According to r2SCAN meta-GGA, AgIn in C2/m (-2.4% biaxial strain in the (001) plane) has a distance from silver to the furthest atom in its first coordination sphere of 3.479 Å and a strain along the (001) plane normal of 1.656 %.
According to PBE+D3(BJ), CuAgAs2S2 in Pmn2_1, no. 31 (under biaxial strain of -3% in the (010) plane) has a calculated electronic band gap of 0.00 eV.
At the DFT-LDA level, Al2B2N3As in Pmm2, no. 25 shows an average electron effective mass of 0.32 m_0.
According to rev-vdW-DF2, WTaO4 in P-6m2, no. 187 has a DOS within ~0.2 eV of E_F of 0.491 states/eV per atom.
According to optB88-vdW, Hg2PH in R3m, no. 160 (lattice parameters set to Hg2PF values) has a calculated electronic band gap of 0.00 eV.
In experiments on unstrained SiC (4H, P63mc), the band gap is 3.2 eV (indirect). At the DFT (PBEsol) level, 4H-SiC (under biaxial strain of -0.8% in the (0001) plane) shows a calculated electronic band gap of 2.05 eV.
At the DFT (PBEsol) level, Ge4Si3C in Cm shows an average volume per atom of 18.7 A^3/atom.
According to HSE06@PBE, ZnMgSi2As4 in I-4, no. 82 (-3.6% strain along the [110] axis, no transverse cell relaxation) has a calculated electronic band gap of 1.71 eV.
According to DFT (PBEsol), ordered MgS0.5Se0.5 in Cm, no. 8 has a mass density of 2.732 g/cc, a nearest-neighbor distance averaged over all atoms of 2.480 Å, an a-axis length of 15.00 Å, a cell length b of 4.124 Å, a c-axis lattice parameter of 7.134 Å and a conventional unit-cell parameter β of 118.4 degrees.
At the DFT (PBE) level, IrO2 in P42/mnm shows a lowest zone-center optical phonon frequency (negative if imaginary) of 174.7 cm-1.
According to DFT (PBEsol), Ni2Pt3Co in C2/m, no. 12 (under biaxial strain of -0.75% in the (001) plane) has a distance from platinum to the furthest atom in its first coordination sphere of 2.681 Å and a strain along the (001) plane normal of 0.712 %.
At the r2SCAN meta-GGA level, SnPbMg2Li4 in R-3m, no. 166 (under uniaxial strain of +3% in the [0001] direction) shows an average volume per atom of 19.5 A^3/atom.
According to DFT (PBEsol), SnRuAs2 in R3m (at 0.5 GPa) has an a-axis length of 4.024 Å, a mass density of 6.531 g/cc, a nearest-neighbor distance averaged over all atoms of 2.429 Å, a distance from arsenic to the closest atom in its first coordination shell of 2.355 Å, a distance from arsenic to the furthest atom in its first coordination sphere of 2.649 Å and a ΔV/V_0 of -0.641 %.
At the DFT (PBEsol) level, MnTa2NbO8 in Imm2 (remark: not the ground state) shows a net spin moment of 0.34 μ_B/atom.
According to DFT (PBE), NbBiLi2O6 in R3, no. 146 (remark: doubtful) has a hole effective mass (harmonic mean over directions) of 2.411 m_0.
According to HSE06 hybrid DFT, ordered Hf0.5Zr0.5O2 in P-4m2, no. 115 has a calculated E_g (direct) of 5.973 eV.
At the DFT (PBE) level, Na4Au2SbAs in Amm2 (on the lattice of Na4Ag2SbAs) shows a nearest-neighbor distance averaged over all atoms of 2.844 Å and an average of the 4 shortest interatomic distances from the Au site of 2.756 Å.
At the rev-vdW-DF2 level, W2Se3Te in P3m1 shows an a-axis length of 3.359 Å, a c-axis lattice parameter of 13.35 Å, a mass density of 9.322 g/cc, a nearest-neighbor distance averaged over all atoms of 2.581 Å, a distance from tungsten to the closest atom in its first coordination shell of 2.549 Å and a distance from tungsten to the furthest atom in its first coordination sphere of 2.719 Å.
At the PET-OMat-S+D3(BJ) (machine-learned potential) level, SnO2 in P4_2/nmc, no. 137 (remark: doubtful: the cell is unstable against strain in DFT) shows a C11 of 247.2 GPa, a C12 of 238.0 GPa, a C13 of 71.31 GPa, a C33 of 182.7 GPa and a C44 of -16.06 GPa.
At the PBE+SOC level, SnZrSr2O6 in I4/m, no. 87 (under biaxial strain of +2% in the (110) plane) (remark: doubtful) shows an average electron effective mass of 0.50 m_0.
According to DFT-LDA, SnZrS2Se2 in P3m1, no. 156 (+2% strain along the [1-100] axis, no transverse cell relaxation) has a strain energy per atom of 3.650 meV atom⁻¹ and a uniaxial stress σ (positive in tension) of 2.527 GPa.
According to r2SCAN meta-GGA, Pb5S2Se2Te in I-4m2 has a calculated electronic band gap of 0.46 eV.
Experiment gives Pd (phase not stated) a band gap of 0 eV (a metal, no gap). At the LDA (VWN) level, dhcp Pd in P6_3/mmc, no. 194 (P63/mmc symmetry prior to optimization) shows a calculated electronic band gap of 0.00 eV.
At the HSE06@PBE level, ZnBeCd3SeTe4 in C222, no. 21 shows a calculated electronic band gap of 1.64 eV.
According to PET-OMat-S (machine-learned potential), PdMoGe2 in P2_1, no. 4 (remark: without LO-TO splitting) has a top zone-centre optical mode of 268 cm-1.
At the r2SCAN meta-GGA level, Al12NbTaTi2 in Pmmm, no. 47 (under uniaxial strain of -1% in the [100] direction) shows a distance from aluminum to the furthest atom in its first coordination sphere of 2.889 Å and a mean transverse strain ε_trans of 0.256 %.
At the DFT (PBE) level, Ga7P3Sb4 in Imm2, no. 44 (lattice parameters set to In7P3Sb4 values) shows a calculated electronic band gap of 0.00 eV.
At the AM05 level, Ni2PdFe in R3m, no. 160 (under uniaxial strain of -3% in the [0001] direction) shows a net spin moment of 1.09 μ_B/atom.
At the DFT-LDA level, Cr3TiO6 in R3, no. 146 (+3% [1-100]/[0001] shear strain) shows a net spin moment of 0.20 μ_B/atom.
According to r2SCAN meta-GGA, In4YN5 in I4/mmm, no. 139 (remark: without LO-TO splitting) has a top zone-centre optical mode of 583 cm-1.
According to SevenNet-0+D3(BJ) (machine-learned potential), HfAl2SrO6 in Imm2, no. 44 (under uniaxial strain of -1.5% in the [100] direction) has an average volume per atom of 10.2 A^3/atom.
At the rev-vdW-DF2 level, WNbTe4 in P-6m2, no. 187 (under uniaxial strain of -2% in the [1-100] direction) shows an average volume per atom of 25.8 A^3/atom.